## PdSeS [P21/c, monoclinic], under uniaxial strain of +0.5% in the [001] direction
rVV10 results
energy relative to the unstrained cell: 0.040 meV/atom
uniaxial stress, positive in tension: 0.107 GPa

## As4S4TeSe [Imm2, orthorhombic], under uniaxial strain of -1.5% in the [100] direction
r²SCAN+D3(BJ) results
energy relative to the unstrained cell: 1.653 meV/atom
uniaxial stress, positive in tension: -1.210 GPa

## brookite titanium dioxide [Pbca, orthorhombic], ε_biax = +1% in the (001) plane, all other strains zero
SevenNet-0 (machine-learned potential) results
energy relative to the unstrained cell: 2.875 meV/atom
mean in-plane stress, positive in tension: 4.080 GPa

## TaNbAsP [Imm2, orthorhombic], ε_biax = -2.4% in the (100) plane, all other strains zero
PET-MAD-S 1.6 (machine-learned potential) results
energy relative to the unstrained cell: 24.22 meV/atom
mean in-plane stress, positive in tension: -10.12 GPa

## Sr3HfTi2O9 [P4/mmm, tetragonal], -1% (100) biaxial strain
SevenNet-0 (machine-learned potential) results
energy relative to the unstrained cell: 2.911 meV/atom
mean in-plane stress, positive in tension: -3.678 GPa

## Ti5Sn3 [P63/mcm, hexagonal], +2.4% (0001) biaxial strain
PET-OMat-S (machine-learned potential) results
energy relative to the unstrained cell: 16.36 meV/atom
mean in-plane stress, positive in tension: 5.477 GPa

## LuLaTe6, 2D slab, biaxial in-plane strain ε = +1.2%
PET-OMAD-S (machine-learned potential) results
energy relative to the unstrained cell: 3.498 meV/atom
mean in-plane stress, positive in tension: 1.944 N/m

## Co3NiSi8 [I4/mmm, tetragonal], +1% (001) biaxial strain
GFN1-xTB (tight binding) results
energy relative to the unstrained cell: 1.330 meV/atom
mean in-plane stress, positive in tension: 1.534 GPa

## Ag4In [P-6m2, hexagonal], +2.4% (0001) biaxial strain
DFT (PBEsol) results
remark: doubtful
energy relative to the unstrained cell: 8.622 meV/atom

## Ti5NbN6 [P-3m1], +0.75% uniaxial strain along [1-100]
GFN1-xTB (tight binding) results
energy relative to the unstrained cell: 0.611 meV/atom
uniaxial stress, positive in tension: 2.336 GPa

## Sn2SeTe [Cm], -1.5% uniaxial strain along [001]
DFT (PBEsol) results
energy relative to the unstrained cell: 1.192 meV/atom
uniaxial stress, positive in tension: -0.671 GPa

## NiFe [P-6m2, hexagonal], under uniaxial strain of -2.4% in the [1-100] direction
SevenNet-l3i5 (machine-learned potential) results
energy relative to the unstrained cell: 1.794 meV/atom
uniaxial stress, positive in tension: -1.863 GPa

## HfZrS4 [P-3m1, trigonal], +0.8% (0001) biaxial strain
DFT-LDA results
energy relative to the unstrained cell: 1.352 meV/atom
mean in-plane stress, positive in tension: 1.364 GPa

## InGaAl2Se6 [R3, rhombohedral], under uniaxial strain of +2% in the [11-20] direction
WC results
energy relative to the unstrained cell: 2.362 meV/atom
uniaxial stress, positive in tension: 1.726 GPa

## tetragonal barium titanate, ε_biax = +2% in the (001) plane, all other strains zero
r2SCAN meta-GGA results
energy relative to the unstrained cell: 11.90 meV/atom
mean in-plane stress, positive in tension: 7.270 GPa

## Cd3Hg2Te5 [R3m, rhombohedral], ε_biax = +2% in the (100) plane, all other strains zero
DFT (PBE) results
energy relative to the unstrained cell: 6.228 meV/atom
mean in-plane stress, positive in tension: 1.440 GPa

## Ti3V3C2N4 [C2/m, monoclinic], -1.2% (001) biaxial strain
GFN1-xTB (tight binding) results
energy relative to the unstrained cell: 2.776 meV/atom
mean in-plane stress, positive in tension: -5.194 GPa

## hexagonal rubidium magnesium fluoride [P63/mmc, hexagonal], +1.2% (0001) biaxial strain
DFT (PBEsol) results
energy relative to the unstrained cell: 0.996 meV/atom
mean in-plane stress, positive in tension: 1.414 GPa

## FeB-type titanium monosilicide, ε = +1.6% along [010], all other strain components zero
PET-OMat-S (machine-learned potential) results
energy relative to the unstrained cell: 3.007 meV/atom
uniaxial stress, positive in tension: 4.004 GPa

## Mg5ZnO6 [C2/m, monoclinic], under uniaxial strain of -1.2% in the [100] direction
CHGNet 0.3.0 (machine-learned potential) results
energy relative to the unstrained cell: 0.722 meV/atom
uniaxial stress, positive in tension: -2.026 GPa

## NbSiC2 [R3m, rhombohedral], sheared by +2.25% between the [1-100] and [11-20] axes
PET-OMAD-S (machine-learned potential) results
energy relative to the unstrained cell: 1.938 meV/atom
shear stress: 2.421 GPa

## Pb2CdAs2 [Cmc21, orthorhombic], sheared by +4.5% between the [100] and [001] axes
PET-OMat-S (machine-learned potential) results
energy relative to the unstrained cell: 2.495 meV/atom
shear stress: 0.595 GPa

## LaB2C2 [P4/mbm, tetragonal], ε_biax = +2% in the (001) plane, all other strains zero
PET-OMat-S (machine-learned potential) results
energy relative to the unstrained cell: 15.77 meV/atom
mean in-plane stress, positive in tension: 10.42 GPa

## potassium aluminum molybdate [P-3m1, trigonal], -2.4% (0001) biaxial strain
PET-OMat-S (machine-learned potential) results
energy relative to the unstrained cell: 9.586 meV/atom
mean in-plane stress, positive in tension: -3.775 GPa

## Zn2SSe [P63mc, hexagonal], +3% (0001) biaxial strain
Stillinger-Weber (force field) results
energy relative to the unstrained cell: 15.50 meV/atom
mean in-plane stress, positive in tension: 3.831 GPa

## ilmenite cadmium titanate, -1% (0001) biaxial strain
DFT (PBEsol) results
energy relative to the unstrained cell: 2.723 meV/atom
mean in-plane stress, positive in tension: -3.412 GPa

## Cu2GaAlO4 [P-3m1], -1% uniaxial strain along [0001]
PET-MAD-S 1.6+D3(BJ) (machine-learned potential) results
energy relative to the unstrained cell: 1.710 meV/atom
uniaxial stress, positive in tension: -5.279 GPa

## lonsdaleite (carbon), -0.8% (0001) biaxial strain
r2SCAN meta-GGA results
energy relative to the unstrained cell: 3.283 meV/atom
mean in-plane stress, positive in tension: -11.14 GPa

## Ta4OsFe2Ir [R-3m, rhombohedral], under uniaxial strain of -3.6% in the [0001] direction
PET-OMat-S (machine-learned potential) results
energy relative to the unstrained cell: 15.92 meV/atom
uniaxial stress, positive in tension: -9.545 GPa

## ReTaAs3 [Cm], +2% biaxial strain in the (100) plane
SevenNet-l3i5 (machine-learned potential) results
energy relative to the unstrained cell: 8.347 meV/atom
mean in-plane stress, positive in tension: 3.576 GPa

## Re3B [Cmcm, orthorhombic], -2.25% (001) biaxial strain
r2SCAN meta-GGA results
remark: doubtful
energy relative to the unstrained cell: 23.60 meV/atom

## CuSn3O4 [P4mm, tetragonal], ε_biax = +4.5% in the (100) plane, all other strains zero
rev-vdW-DF2 results
remark: doubtful
energy relative to the unstrained cell: 15.86 meV/atom